Simulation summary

compound; space group; case; functional; remark; result
HfSiO4 on Si(001); -; "O atom (bonded to 1 Si at 1.67 Å and 2 Hf at 2.11 to 2.30 Å; 5.2 Å from the defect's centre; 3.2 Å into the amorphous HfSiO4 from the interface) at an O vacancy (charge +2; 2.8 Å into the amorphous HfSiO4 from the interface) in a stack"; PBEsol ΔSCF on HSE06 geometries; "atoms' shifts narrowly missed their lab check; one small model of the interface; a final state kept from drawing electrons into an empty level"; "core-level O 1s binding-energy shift (relative to the same atom without the defect) 1.51 eV; initial-state part of the O 1s shift (relative to the same atom without the defect) 1.69 eV; final-state (screening) part of the O 1s shift (relative to the same atom without the defect) -0.18 eV"
bare AlN(0001̄)-2×2 surface with Al adatoms; -; "reaction N2H4(g) → N2H3* + H* (dissociative adsorption; N2H3 goes to the Al adatom and H to the N rest atom) at an adatom and the nearest rest atom (bare Al and bare N), 1.00 nm² cell"; rev-vdW-DF2//r2SCAN+rVV10; not checked against measurements; "adsorption energy before reaction (negative if bound) -2.02 eV; reaction energy (from the separated reactants to the product) -2.93 eV"
gallium zinc oxide (amorphous, 1 Ga per 5 Zn); -; "H atom (neighbours Zn at 1.77 Å (which has 2 O), Zn at 1.80 Å (3 O); nearest O at 2.60 and 2.70 Å) at an O vacancy with one H 2.3 Å away (charge -1; as H on metal; the missing O was bonded to 1 Ga and 3 Zn; the metals nearest to the vacant site are Zn at 1.3 Å, Ga at 1.5 Å, Zn at 2.0 Å, Zn at 2.4 Å and Zn at 3.5 Å)"; r2SCAN meta-GGA; "such values missed their lab check, which had only other elements; a learned potential made the glass; metals trap two of the electrons, and in HSE06 such forms are almost never as stable as charge +1"; "quadrupole coupling C_Q of ²H -0.029 MHz; field-gradient asymmetry η 0.65"
α-Al2O3; R-3c; C on Al's site next to Zr on Al's site, charge -1, spin 1/2, about C1 symmetry, nucleus: O with 3 Al at 1.78 to 1.92 Å and 1 Zr at 2.82 Å, 2.7 Å from the atom with the most spin; r2SCAN on HSE06 geometries; "this charge is never the stable one; in a test radical the isotropic part was over 25% off the all-electron value"; "isotropic ¹⁷O hyperfine coupling a -4.35 MHz; axial ¹⁷O hyperfine coupling b (A∥ = a + 2b) -1.72 MHz"
monoclinic ZrO2; P21/c; La on Zr's site next to a vacancy of O, charge +2, spin 1/2, on the O site with 3 Zr at a mean 2.09 Å, about C1 symmetry, nucleus: Zr with 7 O at 2.04 to 2.25 Å, 2.21 Å from the atom with the most spin; HSE06 hybrid DFT; "the isotropic part is numerically unsure by about 3 MHz; the isotropic part lacks core polarization"; "principal ⁹¹Zr hyperfine value (smallest in size) 8.01 MHz; principal ⁹¹Zr hyperfine value (middle in size) 8.52 MHz; principal ⁹¹Zr hyperfine value (largest in size) 9.95 MHz"
Cu; Fm3̄m, #225; Br adatom on the (100) surface, unreconstructed, with the step along [011], on the vicinal (9 -1 1) surface with terraces 11.4 Å wide, one Br per 7.6 Å of step, with Br in the terrace's middle, bonded to 1 Cu of the terrace; GGA-PBEsol; "not checked against measurements; on a coarse k-mesh; may be a saddle"; energy above its best site in the terrace's middle 0.61 eV
the second transition state in the aqueous cleavage of the Si-O bond of Si(OSiH3)F2-OSiH3 (a cluster model of SiO2) by H3PO4; -; "no further explicit waters, etchant at 1 mol/L, associative path; at this point: Si-O breaks and H transfer"; ωB97M-V/SMD//B3LYP-D4; -; "Si-O Wiberg bond order (bond to the leaving group) 0.46; intrinsic atomic orbital charge on the central Si 1.99 e; intrinsic atomic orbital charge on the leaving O -0.94 e"
low-quartz SiO₂(0001) with 9.7 geminal silanol groups per square nanometre; -; one impact of a neutral 25 eV Ar atom, incident along the normal, aimed at a point 0.1 Å from the highest Si atom, on a line that passes 1.36 Å from O at the top and 1.42 Å from O 0.2 Å below the top, slab at 0 K, at the moment of the greatest force on the projectile; PBEsol on r2SCAN geometries; "not checked against measurements; one trajectory, not a mean"; potential energy (relative to the slab at rest and the projectile far away) 10.31 eV
reaction Al(CH₃CH(CH₂)CH₃)3* → Al(CH₃CH(CH₂)CH₃)2* + CH₃CH(CH₂)CH₃* on Al/Sc-terminated Al₃Sc(111) precovered with 5.4 I per nm²; -; 2.03 nm² cell; rev-vdW-DF2; "this method missed its lab check on clean surfaces' barriers; the saddle has no imaginary mode on a rigid slab; it binds differently on the clean surface"; energy of the transition state less that on the clean surface, both relative to the gas 1.42 eV
indium gallium oxide (amorphous, 3 In per 1 Ga); -; In atom (bonded to 6 O at 2.10 to 2.33 Å), defect-free, quenched sample 7; r2SCAN meta-GGA; "such values missed their lab check, which had only other elements; a learned potential made the glass"; "quadrupole coupling C_Q of ¹¹⁵In 234 MHz; field-gradient asymmetry η 0.33"
amorphous In-Ga-Zn oxide (In:Ga:Zn = 1:3:6); -; "Ga atom (bonded to 4 O; 3.26 Å from the defect) at an O vacancy (charge +2; the missing O was bonded to 2 Ga and 2 Zn; nearest metals Zn at 2.1 Å, Ga at 2.5 Å, Zn at 2.5 Å, Ga at 3.3 Å and Ga at 3.3 Å)"; HSE06 on r2SCAN geometries; "such values missed their lab check; a learned potential made the glass; includes a lasting rearrangement of the glass"; quadrupole coupling C_Q of ⁷¹Ga 9.6 MHz
Si(100)-(2×1), with one F on each dimer atom; -; "etch step Cl(g) → Cl (on its neighbour Si), with none of the surface's bonds parted (the first reaction of Cl• near the Si-Si back bond of (*Si)2SiF2; once the site has reacted with 1 F2), 1.18 nm² cell"; r2SCAN+rVV10; "this method missed its lab check on barriers; a barrierless path may exist; a lower path may exist; another bond may react more easily; its electronic state is in doubt; semilocal DFT tends to lower or remove radicals' barriers; the etchant has already bound at the start; the path was followed in a higher electronic state; the saddle covers only part of the step; the saddle may be that of another motion"; reverse barrier 0.17 eV
Al(CH₃CH(CH₂)CH₃)3Br* → Al(CH₃CH(CH₂)CH₃)3* + Br* on the Al-terminated D0₂₃ ZrAl₃(110) surface; -; -; RPBE//rev-vdW-DF2; "no saddle was found on the path; a reactant or product has no intact minimum"; energy of the proposed path's top above the adsorbed reactant 0.07 eV
GaN; -; vacancy–iron defect pair (V_N–Fe_Ga), net spin 4 μB at charge 0 and 3 μB at charge -1; DD-r2SCAN + one-dimensional multiphonon theory with HSE06 coupling; "a real capture probably passes through an excited state; other routes probably dominate; such values missed their lab check badly, and real capture can be far faster"; direct multiphonon capture cross-section at 300 K (electron capture at charge 0) 1.5e-18 cm²
gaseous InBr3(thf); -; name: tribromo(tetrahydrofuran)indium; G0W0@ωB97X-D3(BJ)//ωB97X-D3(BJ); not checked against measurements; "binding energy of occupied level 2 (counted from the highest, with levels of like energy grouped) 10.4 eV; binding energy of occupied level 3 (counted from the highest, with levels of like energy grouped) 10.7 eV; binding energy of occupied level 4 (counted from the highest, with levels of like energy grouped) 11.5 eV; binding energy of occupied level 5 (counted from the highest, with levels of like energy grouped) 11.6 eV; binding energy of occupied level 6 (counted from the highest, with levels of like energy grouped) 11.8 eV; binding energy of occupied level 7 (counted from the highest, with levels of like energy grouped) 13.1 eV"
PbTiO₃(001) thin-film capacitor (polar tetragonal P4mm phase) with Ni-terminated NiAl(001) electrodes at zero bias (short circuit); -; 16 cation planes thick, ending in TiO2 below and PbO above, CsCl-type NiAl strained to fit the film, abrupt single-domain model; LDA on r2SCAN+rVV10 geometries; "not checked against measurements; a band edge may be pinned at the Fermi level; carriers spilled into the film in r2SCAN+rVV10, so barriers and fields reflect a pinned band edge, not the interface; such voltages were far off in lab checks, mostly with the wrong sign"; built-in voltage (top electron barrier minus bottom, at zero displacement field) 0.46 V
amorphous Ga-Zn oxide (Ga:Zn = 1:2); -; "Zn atom (with a share of the trapped electrons; neighbours O at 1.99, 2.01 and 2.11 Å; nearest metal Zn at 2.53 Å; 1.3 Å from the defect) at an O vacancy (charge 0; the missing O was bonded to 1 Ga and 2 Zn; nearest metals Zn at 1.3 Å, Ga at 1.6 Å, Zn at 1.7 Å, Zn at 3.4 Å and Ga at 3.5 Å)"; HSE06 on r2SCAN geometries; "such values missed their lab check; a learned potential made the glass"; "quadrupole coupling C_Q of ⁶⁷Zn -18.2 MHz; field-gradient asymmetry η 0.41"
ceria (CeO2); -; Au-on-Ce substitution, dopant-favourable growth limit, (Δμ_Au, Δμ_Ce) = (0, -8.97) eV with respect to the elements; r2SCAN with HSE06 band edges; not checked against measurements; "formation energy with Fermi level at valence band top (charge +1) 2.87 eV; formation energy with Fermi level at valence band top (charge 0) 4.55 eV; formation energy with Fermi level at valence band top (charge -1) 5.38 eV; formation energy with Fermi level in mid gap 3.56 eV"
FSG (SiOF) with 7 at.% F (modeled as Si₃₆F₈O₆₈); -; reaction Si-O + H2S → Si-SH + H-O of one molecule with one Si-O bond, at one 1.61 Å bond picked as typical, with the attacked Si bonded to 4 O, and the leaving O to 2 Si at an angle of 168° to the bond; rev-vdW-DF2 on r2SCAN+rVV10 geometries; "not checked against measurements; the glass is a bond-switching model"; energy of the molecule beside the bond before it reacts (relative to the free gas and the empty glass) 0.25 eV
a free-standing (0001) film of 7 cation layers cut from wurtzite (P63mc) AlN; -; 2×2 cell, with 3 × (OH⁻ added on the positive face and H⁺ added on the negative face), doped with 1 Lu for Al per 33 Å² cell, dopants in the outermost cation layer at the polarization's positive face; r2SCAN+rVV10; "not checked against measurements; includes a lasting rearrangement of the host"; mean change on doping in the bond vectors of cation layer 7 (counted from the polarization's positive face) 0.00 Å
amorphous InGaZnO₄ (quenching rate = 270 K/ps) with one O atom replaced by N; -; at an O site originally bonded to Ga at 1.87 Å, Ga at 1.92 Å, In at 2.18 Å, Zn at 2.22 Å, Fermi level at the conduction band minimum, against ½N2 and ½O2; DD-PBE0; "a learned potential made the glass; not checked against measurements, and a related check on crystals missed; one site in one model; may include the glass's own relaxation; includes a lasting rearrangement of the glass"; formation energy (charge -1) 3.10 eV
H_i near the a-ZrO₂/a-Al₂O₃ interface; -; 1.6 Å into the amorphous ZrO2 from interface 2, bonded to 1 O at charge +1, bonded to 2 Zr at charge -1; HISS; "one site in one model; shallow levels aren't counted; its depth differs with its charge"; "stable charge with the Fermi level at the VBM of amorphous ZrO2 1 e; stable charge with the Fermi level at the CBM of amorphous ZrO2 -1 e"
an O vacancy in amorphous In-Sn-Zn oxide (In:Sn:Zn = 4:1:1); -; mean over sites; r2SCAN + transition-state theory; "a learned potential made the glass; not checked against measurements; leaves out hops that are too fast for the theory, which lowers the mean"; "log10 of the lowest-barrier hop's rate per second (charge +2, the vacancy moves, at 100 °C) 4.1; log10 of the lowest-barrier hop's rate per second (charge +2, the vacancy moves, at 250 °C) 6.7; log10 of the lowest-barrier hop's rate per second (charge +2, the vacancy moves, at 400 °C) 8.1"
bare CoO(100) surface; -; reaction Co* + 2 CH3COOH(g) → Co vacancy holding 2 H + Co(CH3COO)2(g) at a top Co atom (originally bonded to 5 O), 1.42 nm² cell; RPBE//r2SCAN+rVV10; "r2SCAN+rVV10 missed its lab check on which materials etch; a structure isn't fully relaxed; another spin state is close in energy"; overall reaction energy per atom removed -0.06 eV
5 Ti(CH₃CH(CH₃)O)4(g) + 6 Si₂Cl₆(g) → Ti₅Si₃(s) + 9 SiCl₄(g) + 20 CH₃C(CH₃)O(g) + 10 H₂(g); -; -; ωB97M-V with measured sublimation enthalpies and rev-vdW-DF2's formation energy of the solid; this method missed its lab check; reaction enthalpy at 298 K 22.59 eV
bixbyite In₂O₃; Ia3̄, #206; aluminum–aluminum defect pair (Al_In–Al_In), charge +1, spin 1/2, on the In site with 6 O at a mean 2.18 Å and the In site with 6 O at a mean 2.19 Å, about C1 symmetry, nucleus: In with 6 O at 2.11 to 2.34 Å, 2.34 Å from the atom with the most spin; PBEsol on HSE06 geometries; the isotropic part lacks core polarization; "isotropic ¹¹⁵In hyperfine coupling a -57.5 MHz; axial ¹¹⁵In hyperfine coupling b (A∥ = a + 2b) -0.59 MHz"
clean Ru(0001); -; N atom (bonded to O and Co, and to 2 Ru of the surface) of intact adsorbed Co(CO)3(NO), coverage 0.99 per nm²; RPBE ΔSCF on r2SCAN+rVV10 geometries; "its lab check passed, but had no case like this; partly dissociated, with a bond stretched by over 18%"; core-level N 1s binding energy (from the Fermi level, calibrated to one measured line) 398.95 eV
β-Si3N4(0001) with 6.0 NH2 and 6.0 NH per nm²; -; "reaction N-H* + N-Ti(OiPr)3* → (N)2Ti(OiPr)2* + iPrOH (later ligand exchange; following N-H* + Ti(OiPr)4 → N-Ti(OiPr)3* + iPrOH; the grafted Ti is bonded to one NH of the surface), 1.50 nm² cell"; HSE06-D3(BJ)//r2SCAN+rVV10; "not checked against measurements; may be largely strain"; "reaction energy (to the separated products) 1.51 eV; reaction energy (to the adsorbed products, before desorption) 0.89 eV; desorption energy of the gaseous product 0.62 eV"
AlHCl₂* dissociation to AlCl₂* + H* at the (0001) surface of cobalt; -; -; r2SCAN+rVV10//rev-vdW-DF2; "the same calculation in rev-vdW-DF2 missed its lab check; no saddle, as the path falls straight to the products; the top lies below the separated reactants or products"; energy of the proposed path's top relative to the gas-phase reactant -2.13 eV
A-La₂O₃; -; silicon incorporated on the lanthanum sublattice (Si_La), charge 0, spin 1/2, about Cs symmetry, nucleus: La with 7 O at 2.33 to 2.84 Å, 3.8 Å from the atom with the most spin; r2SCAN on HSE06 geometries; "hardly checked against measurements for such a metal; this charge is never the stable one; probably depends on the cell's size; the orbital term is left out, and may be large; the isotropic part lacks core polarization"; "isotropic ¹³⁹La hyperfine coupling a 58.4 MHz; axial ¹³⁹La hyperfine coupling b (A∥ = a + 2b) 4.59 MHz"
Pca21-phase HfO₂ doped with 6.25% Y and 3.12% Ce (cation-site basis) and containing 1.56% compensating O vacancies (O-site basis); -; stress-free, one quasi-random Hf29Y2CeO63 cell; r2SCAN meta-GGA; not checked against measurements; "Hill bulk modulus 211 GPa; Hill shear modulus 105 GPa"
reaction Mo(PhMe)2* + O* → Mo(cyclo[C(CH2)CHCHCHCHCH])(PhMe)* + OH* on Mo(110) precovered with 9.1 O per nm²; -; 1.75 nm² cell; harmonic transition-state theory on rev-vdW-DF2; "this method missed its lab check on clean surfaces' barriers; includes a transfer of charge that depends on the cell, and is probably overstated; the barrier may be too high, as the path starts above the reactants' lowest state; may be too fast, as any rise to the separated fragments isn't counted"; "log10 of the forward rate constant in s⁻¹ (200 °C, per site at unit coverages) -4.1; log10 of the forward rate constant in s⁻¹ (300 °C, per site at unit coverages) -1.3; log10 of the forward rate constant in s⁻¹ (400 °C, per site at unit coverages) 0.6"